DFT results

| Compound | Space group | Functional | Remark | Result |
|---|---|---|---|---|
| Ruddlesden-Popper Ba2ZrO4 | - | HSE06 | - | theoretical band gap Eg 4.6 eV |
| SrV2O5 | No. 59 | r2SCAN | - | bulk modulus K 71 GPa |
| CrMnB3 | Cmcm | r2SCAN | - | V/N 8 Å3/atom |
| Mn5GeB2 | No. 140 | r2SCAN | - | crystallographic density Dx 7.15 g cm⁻³; E_hull (compound itself excluded from the hull) 53 meV atom⁻¹; crystal binding energy relative to isolated atoms 4.31 eV per atom; DOS at the Fermi level 0.57 per eV per atom |
| Ba2MnTe3 | No. 62 | HSE06 | - | theoretical band gap Eg 2.1 eV |
| Nb3SeS3 | No. 176 | r2SCAN | - | net spin moment 0.0 μ_B/atom |
| Sr5Mn2N6 | No. 15 | r2SCAN | - | net spin moment 0.0 μ_B/atom |
| olivine-type Mg2SnS4 | - | r2SCAN | - | ΔEf -1.2 eV per atom |
| V2RuN | P63/mmc | r2SCAN | - | V/N 11 Å3/atom |
| Ti2Ge(312) slab | No. 140 | r2SCAN | - | surface energy per unit area 2.0 J/m² |
| CN | No. 194 | r2SCAN | - | net spin moment 0.0 μ_B/atom |
| LiGeCl3 | No. 161 | a photovoltaic cell's simulation (drift-diffusion, with HSE06's gap and AMSET on r²SCAN's bands) | - | η_cell under lamp irradiation 0 % |
| sodium lanthanum oxide | No. 141 | r2SCAN | - | bulk modulus K 87 GPa |
| SrYSi4N7 | No. 186 | diffusion Monte Carlo on cohesion (with LDA's fixed nodes, against r²SCAN+rVV10) | - | DMC correction to E_coh -0.09 eV per atom |
| lithium cobalt arsenate | No. 62 | PBEsol+DMFT at 600 K | - | percentage of magnetic-ion-derived states at the poorer edge of the DMFT gap Eg, reported as 0 if Eg is zero or set by a wide band 26 % |
| Ge2VO6 | No. 15 | spin-polarised G0W0 from HSE06 | - | onset of empty d states above EC in HSE06-based G0W0 0.00 eV |
| lithium borofluoride | No. 152 | diffusion Monte Carlo on cohesion (with LDA's fixed nodes, against r²SCAN) | - | DMC correction to E_coh 0.06 eV per atom |
| Sb3Te | Cmcm | r²SCAN+rVV10 | - | crystallographic density Dx 6.68 g cm⁻³; E_hull (compound itself excluded from the hull) 93 meV atom⁻¹; crystal binding energy relative to isolated atoms 2.68 eV per atom; DOS at the Fermi level 0.48 per eV per atom |
| DyAl3 | R-3m | r2SCAN | - | critical tensile strain εc at peak stress 24 %; ideal tensile strength in the [001] direction 14.1 GPa |
| RhCu8(110) slab | No. 139 | PBEsol | - | work function Φ 4.7 eV |
| Fe8Al | No. 148 | r2SCAN | - | bulk modulus K 164 GPa |
| Mg2Sc3CrS8(01-12) slab | No. 166 | r2SCAN | may be polar | surface energy per unit area 0.8 J/m² |
| perovskite gadolinium orthochromite | - | r²SCAN+U | - | ΔEf -3.2 eV per atom |
| Al5As2PSe3 | Pmm2 | AFQMC on the volume (with the RPA's size correction) | - | AFQMC bulk modulus 55.2 GPa; AFQMC equilibrium volume 23.35 Å3/atom; AFQMC volume correction -1.0 % |